mBJ run on GaAl3N3P (Amm2) finished: electron effective mass = 0.30 m0
DFT-PBEsol run on Pd7Zn (Fm-3m) finished: lowest optical phonon frequency at Γ (imaginary shown as negative) = 90.18 cm^-1, dimensionless electron–phonon coupling λ_el-ph = 0.281, electronic mean free path ℓ at 300 K = 8.074 nm
MACE-MPA-0 (machine-learned potential) run on BeMg3Te4 (I-42m) finished: Hill shear modulus = 15.90 GPa, E_VRH = 42.81 GPa, C11 = 59.04 GPa, C12 = 38.61 GPa, C13 = 40.75 GPa, C33 = 59.79 GPa
DFT-PBEsol run on SrAg2SiS4 (I222) finished: directionally averaged hole effective mass (harmonic mean) = 0.373 m0, Hill shear modulus = 19.36 GPa, E_VRH = 51.93 GPa, Poisson's ratio from the Hill-averaged bulk and shear moduli = 0.341, polycrystalline longitudinal sound velocity = 4.220 km/s
DFT-HSE06 run on NiAuPb2 (P-3m1), -2.4% biaxial strain in the (10-10) plane finished: atomic volume = 21.4 A^3/atom
DFT-HSE06 run on BaMg2In2 (I4/mmm), on the lattice of BaMg2Au2 (remark: without LO-TO splitting) finished: ω_max(Γ) = 262 cm^-1
BLYP run on ordered Hf0.75Ti0.25P (P3m1), at 7.5 GPa finished: DOS near E_F (about ±0.2 eV) = 0.316 states/eV per atom
DFT (LDA) run on Cu2Zn3 (R-3m), on the lattice of Pd2Zn3 finished: DOS near E_F (about ±0.2 eV) = 0.237 states/eV per atom
LDA+SOC run on BaAl (I4/mmm) finished: DOS near E_F (about ±0.2 eV) = 0.855 states/eV per atom
HSE06+D3 run on CuC2N3 (Cmcm), +2% biaxial strain in the (010) plane finished: maximum first-shell bond length around copper = 1.811 Å, strain perpendicular to the (010) plane = -1.783 %
DFT-HSE06 run on Al2S2Te (I41md), on the lattice of Ga2S2Te finished: computed E_g = 3.57 eV
DFT-HSE06 run on TiGaSi (Cmcm), -0.8% uniaxial strain along [010] finished: computed E_g = 0.00 eV